compound; symmetry; functional; shear modulus [GPa]; Young's modulus [GPa]; Poisson ratio; density [g/cm³]; hydrostatic bulk modulus [GPa]; universal anisotropy index
SmRhZn; Pnma, #62; DFT (r2SCAN); 30.9; 84.2; 0.37; 9.14; 104; 0.62
Ba2CrS3; Pnma, #62; r²SCAN+rVV10; 21.5; 56.0; 0.30; 4.38; 46.5; 0.54